Calculated properties

Task: estimate the HSE06 result for Ca7SnGe12O32 (Cm).
Answer: calculated band gap with spin-orbit coupling 3.61 eV, density 4.79 g/cm³ and energy above competing phases 56 meV/atom